First-principles data

We ran BEEF-vdW on RuRhPt4Al6 (I4/mmm) and found that its ΔEf is -0.93 eV per atom.
When Sr2Ca2Bi2S (I4/mmm, tetragonal) (-1.5% uniaxial strain along [001]) is calculated with GW (G0W0@HSE06), the calculated Eg (direct) is 1.376 eV.
When YPt3Ge (P4mm, tetragonal) is calculated with DFT-HSE06, the lowest zone-center optical phonon frequency (negative if imaginary) is 83.70 1/cm.
We ran r2SCAN+D3(BJ) on Ba4ClF7 (Pm) and found that its one-third of the trace of the high-frequency dielectric tensor is 2.447 and its orientationally averaged refractive index in the long-wavelength limit is 1.564.